Calculated properties

| crystal | method | radius of the largest empty sphere, measured to the nearest atom center [angstrom] |
|---|---|---|
| Σ83 (735)[11-2] symmetric tilt grain boundary in rock-salt ZrN | r²SCAN | 2.20 |